Calculated properties

crystal  symmetry  system  theory  remark  result
orthorhombic CoTiP  No. 62  (001) face, film thickness 13.5 Å  r2SCAN  -  surface energy per unit area 2.83 J/m²
Sr3Ni4Sb4  I-42m  -  r2SCAN  -  lattice parameter along the a axis 7.935 Å; c lattice constant 7.935 Å
orthorhombic GaZnBa  No. 62  (010) face, film thickness 7.3 Å  PBEsol  -  surface energy per unit area 0.67 J/m²
monoclinic CdK<sub>2</sub>Cl<sub>4</sub>  No. 12  -  PBEsol  -  cell volume per atom 26.8 Å³ per atom
Co  -  (0001) film, about 10 Å thick, with Ir for the outermost Co  PBEsol+SOC  -  density of states within about 0.2 eV of the Fermi energy 1.086 states/eV per atom; highest spin moment of any atom 1.641 μB; magnitude of the largest atomic orbital magnetic moment 0.070 μB
CaCu2In  Pmma  -  r2SCAN+D4  -  cell volume per atom 18.8 Å³ per atom
monoclinic Pt<sub>2</sub>BaSb<sub>2</sub>  No. 12  (110) face, film thickness 9.5 Å  HSE06  -  density of states within about 0.2 eV of the Fermi energy 0.408 states/eV per atom
orthorhombic GaVTa  No. 74  -  PET-OMat-S (machine-learned potential)  -  B<sub>0</sub> 177 GPa
orthorhombic Zr<sub>3</sub>Ge<sub>2</sub>SiN<sub>8</sub>  No. 44  -  GW (G0W0@r2SCAN)  -  calculated largest gap near E<sub>F</sub> 1.906 eV; calculated highest occupied to lowest unoccupied eigenvalue gap 1.906 eV
tetragonal SnNi<sub>2</sub>Ti<sub>2</sub>  No. 136  neutral Ti-site vacancy (V<sub>Ti</sub>) (7-fold site), supercell size: 40 atoms  HSE06  -  density of states within about 0.4 eV of the Fermi energy 0.418 states/eV per atom
Sr2CaI6  -  sheet  r2SCAN  -  valence band maximum below the vacuum level 7.18 eV
Sc3Pd2Ge4  C2/m  As substituting for Ge (9-fold site), 1 in 12  r2SCAN-L  doubtful: it includes the strain energy of another functional's geometry  substitutional energy -0.34 eV